DFT results

| Compound | Symmetry | System | Functional | Configurational energy relative to the ordered P3 structure containing 25% unlike pairs [meV per atom] |
|---|---|---|---|---|
| SnTiSi2O8 | P3, No. 143 | P3 atomic arrangement with 50% mixed pairs | PBE | -10.76 |